Compound  Symmetry  Functional  Effective electron mass in the a direction [m0]  Electron m* (∥ c) [m0]  Effective mass of electrons along the crystallographic b axis [m0]
SrAg2GeSe4  I222  r2SCAN+rVV10  0.36  0.39  0.45